Crystal  System  Theory  Remark  Minimum C–C distance across the vacancy (q = -1) [Å]
a Si vacancy near the interface of SiO2 on 4H-SiC(11-20)  0.7 Å into the 4H-SiC from interface 2, at a site bonded to 3 C + 1 O  DFT-HSE06  one site in one model; the defect moves or rebonds away from this site; its rebonding leaves an atom further out short of a bond  1.63